La$_2$ScAlO$_6$ (lanthanum scandium aluminum oxide) in C2/m / HSE / length of lattice vector a: 9.558 Å / b: 5.513 Å / cell parameter along the c axis: 5.561 Å / mass per unit volume: 6.172 g/cm^3 / average nearest-neighbour interatomic distance: 2.024 Å / lattice angle β of the conventional cell: 125.1 °